DFT results

- bare (111) face of Pt, one impact of a neutral 6.8 eV Xe atom, projectile launched 45° from the normal, aimed to miss one top-layer platinum atom by 1.31 Å and another by 1.61 Å, 0 K substrate: r²SCAN molecular dynamics (remark: not checked against measurements; one trajectory, not a mean) final translational energy E_f of scattered Xe 4.15 eV, final-to-initial energy ratio of scattered Xe 61.0 %, polar emission angle of reflected xenon, measured from the target normal 57 °, lab-frame scattering angle of reflected Xe w.r.t. its incident direction 79 °